Task: estimate the PBEsol on r²SCAN geometries result for an O vacancy (2.0 Å into the amorphous SiO2 from the electrode's outer plane; nearest its centre are Si at 1.1 Å, Ti at 1.9 Å and O at 2.2 Å) in a stack of amorphous HfO2 and amorphous SiO2 between TiN(001) electrodes with 1.7 more O per nm² (remark: atoms' shifts narrowly missed their lab check; one small model of the interface; the stack has a lower, rebuilt form).
Answer: defect-induced Ti 2p BE shift in the initial-state approximation (one atom, 3.4 Å from the defect center) -0.03 eV, defect-induced Si 2p BE shift in the initial-state approximation (one atom, 3.6 Å from the defect center) -0.23 eV and defect-induced Ti 2p BE shift in the initial-state approximation (one atom, 3.6 Å from the defect center) 0.04 eV